Simulation summary

Formula, Symmetry, Case, Method, Remark, Result
zinc blende Si0.5Ge0.5, No. 216, "Ge vacancy, an ordered alloy, charge -1, spin 1/2, about Cs symmetry, nucleus: Si with 4 Ge at 2.40 to 2.43 Å, 4.14 Å from the atom with the most spin", HSE06, "a lower, rearranged state exists; the state is in doubt; the ground state is unsure; the isotropic part lacks core polarization", ²⁹Si HFC Axx (principal value of smallest magnitude) -21.3 MHz; ²⁹Si principal hyperfine coupling constant (intermediate in magnitude) -22.1 MHz; silicon-29 hyperfine interaction along the principal axis of strongest coupling -36.2 MHz
AlCo, No. 221, "freestanding 1.2 nm thick membrane with (110) surface orientation, made, 6-atomic-layer slab, ordered O adsorption on the top side at a coverage of 8.9 × 10¹⁴ atoms/cm²", GGA-PBEsol, -, O height above the topmost atom of the film 0.86 Å; shortest O–Al adsorbate–substrate distance 1.80 Å; shortest O–Co adsorbate–substrate distance 1.88 Å
chd adsorbed on Si-terminated hexagonal MoSi2(10-11), -, "chd: 1,3-cyclohexadiene", detailed balance with unit sticking on optB88-vdW//rev-vdW-DF2, the same calculation in rev-vdW-DF2 missed its lab check on binding energies, log10 k_des (s⁻¹) at 200 °C 3.0; log10 k_des (s⁻¹) at 300 °C 5.6; log10 k_des (s⁻¹) at 400 °C 7.3
amorphous InGaZnO4 of low density (4.75 g/cm³), -, "O atom (bonded to 2 In, 1 Ga and 1 Zn; 2.73 Å from the defect) at an O vacancy holding one H (charge +1; as H on metal; the missing O was bonded to 1 In, 1 Ga and 2 Zn; nearest metals Zn at 1.7 Å, Zn at 1.9 Å, Ga at 2.2 Å, In at 2.5 Å and Zn at 3.1 Å)", HSE06 on r2SCAN geometries, such values missed their lab check; a learned potential made the glass, ¹⁷O C_Q -3.12 MHz
isolated neutral C–N atom pair, -, "lowest electronic state found, classical scattering, repulsive part of the potential, N projectile on a stationary C target, lab-frame energy", scalar-relativistic r2SCAN, not checked against measurements, nuclear stopping cross section at 217 eV 122 eV Å²; nuclear stopping cross section at 650 eV 187 eV Å²; nuclear stopping cross section at 2166 eV 219 eV Å²; nuclear stopping cross section at 6499 eV 214 eV Å²
Ru, No. 194, "freestanding 0.64 nm thick membrane with (0001) surface orientation, made, number of atomic layers N = 3", r²SCAN, -, "relaxed d_1,2 (top layer = 1) 2.058 Å; relaxed d_2,3 (top layer = 1) 2.058 Å"
gaseous BH3(AsH3), -, name: (arsine)trihydridoboron, CCSD(T)//ωB97X-D3(BJ), not checked against measurements, vertical ionisation energy (VIE) 11.20 eV; ionization energy (adiabatic) 9.56 eV; AEA (anion consists of loosely bound fragments) 0.39 eV; VDE of the anionic complex of weakly interacting fragments 2.58 eV
amorphous oxide with a metal composition of In:Ga:Zn = 1:1:2, -, "Zn atom (bonded to 4 O at 1.89 to 2.01 Å), quenched structure 3, no defects", LAK on r2SCAN geometries, such values missed their lab check; a learned potential made the glass, nuclear quadrupole coupling constant C_Q of ⁶⁷Zn 18.5 MHz
gas-phase reaction WO2(OtBu)2 → WO2(OH)(OtBu) + Me2C=CH2, -, -, transition-state theory on ωB97M-V, not checked against measurements, log10 k_uni (s⁻¹) in the high-pressure limit at 200 °C -5.5; log10 k_uni (s⁻¹) in the high-pressure limit at 300 °C -2.1; log10 k_uni (s⁻¹) in the high-pressure limit at 400 °C 0.3
3C-SiC (F-43m) with Ge on 6.25% of the Si sites (3.0×10²¹ cm⁻³), -, "periodic array of neutral dopants, at the undoped r2SCAN lattice, no spin-orbit coupling", TASK on r2SCAN geometries, not checked against measurements, doping-induced valence band edge shift (aligned at the host cores) 0.019 eV; fraction of spectral weight preserved at the valence band edge 98 %; germanium character of the valence band edge 2.4 %; dopant-induced CB edge shift (host-core reference) 0.047 eV; retained spectral weight at the conduction band minimum (CBM) 98 %; percentage contribution of germanium to the conduction band minimum (CBM) 5.0 %
Rh(CH2CHCHCH2)Cp adsorbed on Rh(111), -, -, rev-vdW-DF2, "some starts fell apart, so it may be short-lived", shortest bond from adsorbate Rh to surface Rh 2.57 Å; minimum adsorbate–surface C–Rh distance 2.12 Å; longest intra-adsorbate Rh-C bond length 2.51 Å; maximum C-C bond length within the adsorbate 1.49 Å; Rh–H bond distance in the adsorbate 1.93 Å; C–H bond distance in the adsorbate 1.14 Å
β-N4Si3, -, "pair made of a N vacancy and a Si antisite on the N site, first N site 3-coordinate by Si, mean 1.73 Å, second N site 3-coordinate by Si, mean 1.74 Å, spin-only moments 0 μB (charge 0) and 1 μB (charge -1), charge -1 in a higher-lying local minimum", HSE06, one charge is never the lowest (negative U); such values missed their lab check, "spectral width of the emission at T = 0 K (e⁻ capture, initial q = 0) 0.51 eV; full width at half maximum of the emission band at 0 K for hole capture at charge -1 0.52 eV"
aqueous [Ru(NH2OH)(OH)(H2O)4]²⁺, -, "octahedral, doublet, ligand bound by 1 amine N, protonated at O on N; ligand, in any protonation state: hydroxylamine", B3LYP-D4/C-PCM with no outer waters, -, Ru–N(amine) distance 2.061 Å; Ru–O(hydroxo) bond length 1.918 Å; shortest Ru–O(aqua) bond length 2.066 Å; d_max(Ru–OH2) 2.142 Å
amorphous oxide with a metal composition of In:Ga:Zn = 1:2:1, -, "O atom (bonded to 2 In, 1 Ga and 1 Zn; 2.91 Å from the defect) at an O vacancy holding two H (charge +2; as one H on metal and a hydroxyl; the missing O was bonded to 1 Ga and 3 Zn; nearest metals Zn at 1.8 Å, Zn at 1.9 Å, Zn at 2.1 Å, Ga at 2.4 Å and In at 3.4 Å)", r²SCAN, such values missed their lab check; a learned potential made the glass, ¹⁷O C_Q 2.68 MHz; quadrupole asymmetry parameter η 0.80
clean (110) surface of tungsten, -, "reaction [I]* + Hf(NMe2)4 → NMe2* + [I]Hf(NMe2)3 (Hf(NMe2)4 = tetrakis(dimethylamido)hafnium) at a full inhibitor layer of iodoethane (bound by EtI → C2H4* + I* + ½ H2; 2.7 per nm²), 1.48 nm² surface unit cell, gas-phase pressure of 10 Pa", transition-state theory on optB88-vdW//r2SCAN+rVV10, not checked against measurements; an unconfirmed saddle; with estimated vibrations, "log k (base 10, k in s⁻¹) for the surface reaction from the adsorbed state at 250 °C -6.3"
amorphous oxide with a metal composition of In:Ga:Zn = 1:3:2, -, O atom (of those within 4 Å) whose 1s level changes most at an O vacancy (charge +2), r2SCAN with a full core hole, such values missed their lab check; a learned potential made the glass; some sites include a lasting rearrangement of the glass, "3-site mean of the normalised first moment M1/M0 of the O K-edge XAS for absorbers bonded to 3 Ga (528–548 eV integration window, 1 eV broadening, calibrated against the measured ZnO peak) 538.61 eV; center of gravity of the O K-edge absorption from 528 to 548 eV (mean of the 3 sites coordinated to 1 In, 2 Ga and 1 Zn, with 1 eV broadening, energy scale calibrated to the measured ZnO peak) 538.66 eV; site-averaged O K-edge onset shift ΔE_onset (16 sites, relative to the same atom in the defect-free cell) -0.10 eV; O K-edge XANES onset shift vs. the same atom without the defect (min of 16 sites) -1.27 eV; shift in the O K-edge onset energy relative to the same atom in the defect-free structure, highest value among 16 sites 0.81 eV; standard deviation (1σ) of the O K-edge absorption onset shift over 16 sites 0.64 eV"
amorphous SiO2 with 4.1 Si-CH3 per nm², -, "surface O atom (bonded to 2 Si, and to Al of the adsorbate; 1.5 Å below the adsorbate-free surface's top heavy atom) beside intact adsorbed AlMe3, coverage 0.69 per nm²", r2SCAN on r2SCAN+rVV10 geometries, "one small patch, and a learned potential made the glass; at best metastable, as a reacted form is lower", Bader atomic charge q(O) in the electronic ground state -1.66 e; Bader charge of O with the core hole (hole charge included) -0.95 e
B2Zr, No. 191, Al hopping between interstitial positions, RPBE on r2SCAN geometries, not checked against measurements; a lower path may be missing, "barrier to long-range 3D migration 4.17 eV; activation energy for migration as a true interstitial, with no stop on a host atom's site 0.53 eV"
single bismuth adatom on suspended monolayer WSe2 (1H polytype) without defects, -, -, rev-vdW-DF2 on r2SCAN+rVV10 geometries, the same calculation in r2SCAN+rVV10 missed its lab check, "−ΔE_ads at the most stable site, relative to the free atom 0.33 eV; penetration transition-state energy vs. free atom 5.96 eV"
dissociation of InH2Cl into InHCl and H in the gas phase, -, -, r2SCAN-D4//ωB97X-D3(BJ), not checked against measurements, D_0 2.79 eV
surface reaction SiFI2_ads → SiFI_ads + I_ads on C54-type TiSi2(131) terminated by both Si and Ti atoms (axis convention a < b < c), -, -, r2SCAN+rVV10//rev-vdW-DF2, "the same calculation in rev-vdW-DF2 missed its lab check; the barrier may be far too high, as the path may not begin at the reactant's lowest pose", activation energy (Ea) relative to the adsorbed reactant state 0.30 eV
gas-phase ion-pair formation e⁻ + SnMe2(CF3) → SnMe(CF3)⁻ + CH3⁺ + e⁻, -, -, r2SCAN-D4//ωB97X-D3(BJ), not checked against measurements, thermodynamic threshold energy at 0 K 10.12 eV
amorphous In-Zn oxide (In:Zn = 1:1), -, "O atom (bonded to 2 In and 1 Zn; 2.40 Å from the defect) at interstitial H (charge -1; as H on metal; nearest metals In at 2.0 Å, In at 2.0 Å, Zn at 2.8 Å, In at 2.9 Å and In at 3.8 Å)", r²SCAN, such values missed their lab check; a learned potential made the glass; usually not the lowest form at this charge, ¹⁷O C_Q 6.44 MHz; quadrupole asymmetry parameter η 0.47
the gas-phase ion-pair formation e⁻ + NbMe2 → NbMe⁺ + CH3⁻ + e⁻, -, -, r2SCAN-D4//ωB97X-D3(BJ), not checked against measurements, thermodynamic threshold energy at 0 K 9.54 eV
lanthanum-doped wurtzite Al0.75Sc0.25N (12.5% of cation sites), -, "stress-free, one Al30Sc12La6N48 SQS, homogeneous ferroelectric reversal along the path through the layered-hexagonal nonpolar reference", LDA, the same calculation in r2SCAN+rVV10 missed its lab check; real films switch at far lower fields, "intrinsic coercive field from the maximum slope of the switching path, forward 17.2 MV/cm; Ec,int from the path's maximum slope, backward direction 21.3 MV/cm"
gas-phase reaction Hf(CH3)2Cp2 + B(OH)(OSiH3)2 → Hf(OB(OSiH3)2)(CH3)2Cp + CpH, -, second reactant: a molecular model of boron's hydroxyl; surface modeled: silica, transition-state theory with Eckart tunneling on r2SCAN-D4//ωB97X-D3(BJ), "not checked against measurements; part of the path wasn't followed, so the barrier may be higher", decadic logarithm of the reaction rate constant in cm³ per molecule per second at 100 °C in the high-pressure limit -24.9; decadic logarithm of the reaction rate constant in cm³ per molecule per second at 200 °C in the high-pressure limit -23.2; decadic logarithm of the reaction rate constant in cm³ per molecule per second at 300 °C in the high-pressure limit -22.0; decadic logarithm of the reaction rate constant in cm³ per molecule per second at 400 °C in the high-pressure limit -21.1
vacuum-separated HfO2 (-111) slab containing 2 cation layers and constructed from the monoclinic structure (space group P21/c), -, clean slab, one-shot HSE06 on r2SCAN+rVV10 orbitals and geometries, not checked against measurements; the k-mesh can miss a band edge, bulk-referenced electron affinity (average of the two surfaces) 2.07 eV
the gas-phase dissociative ionization e⁻ + MoCpMe(CO)3 → MoMe(CO)3 + Cp⁺ + 2 e⁻, -, -, ωB97M-V//ωB97X-D3(BJ), not checked against measurements, thermodynamic threshold energy at 0 K 12.54 eV
the aqueous cleavage of the Ge-O bond of Ge(OH)3-OGe(OH)3 (a cluster model of GeO2) by acid hydrolysis with H3O⁺, -, "3 further explicit waters, etchant at 1 mol/L, associative path", ωB97M-V/C-PCM//B3LYP-D4, "this method missed its lab check; probably too high, as the hydronium must stay beside the bond", Gibbs energy of activation at 25 °C taken as the largest increase from the reactants or any preceding minimum 66.8 kJ/mol; base-10 logarithm of the per-bond Eyring rate in s⁻¹ at 25 °C and an etchant concentration of 1 mol L⁻¹ 1.1
the gas-phase dissociative ionization e⁻ + SiCpCl3 → SiCpCl2⁺ + Cl + 2 e⁻, -, -, ωB97M-V//ωB97X-D3(BJ), not checked against measurements, thermodynamic threshold energy at 0 K 11.20 eV
splitting of CCHCHCHCHC* into co-products CHCHCHC* and CHC* on the (110) face of molybdenum, -, -, harmonic transition-state theory on RPBE//rev-vdW-DF2, -, "log10 of the forward rate coefficient in s⁻¹ at 200 °C 7.6; log10 of the forward rate coefficient in s⁻¹ at 300 °C 8.6; log10 of the forward rate coefficient in s⁻¹ at 400 °C 9.3; lg(k_rev/s⁻¹) at 300 °C, site-normalised, unit coverages -0.2"
the gas-phase dissociative ionization e⁻ + SiFClBr2 → SiFClBr + Br⁺ + 2 e⁻, -, -, PBE0-D3(BJ)//ωB97X-D3(BJ), not checked against measurements, thermodynamic threshold energy at 0 K 15.65 eV